Calculated properties

SiGe2N4 (Fd-3m); revPBE (remark: doubtful: it includes the strain energy of another functional's geometry); energy relative to the composition-weighted average of Ge3N4 and Si3N4 in their Fd-3m forms: 84.43 meV/atom